{"formula": "GaInSrZn2", "sg": "I4mm", "xc": "r²SCAN", "volume per atom [Å³/atom]": 22.1}
{"formula": "Br6KNdTl2", "sg": "R3", "xc": "r²SCAN+rVV10 shifted to the HSE06 gap", "long-wavelength refractive index": 1.89, "clamped-ion dielectric permittivity ε(∞)": 3.56, "n at 589 nm": 1.95, "optical birefringence (λ → ∞)": 0.037, "optical birefringence at 589 nm": 0.043, "Vd": 22}
{"formula": "Ba3In8Ge3", "sg": "Immm", "xc": "r²SCAN", "ε1 at 633 nm": -8.1, "imaginary part of the dielectric function at 633 nm": 25}
{"formula": "Ag6Au5Zn", "sg": "C2/m", "xc": "r²SCAN", "E_form [eV per atom]": -0.07}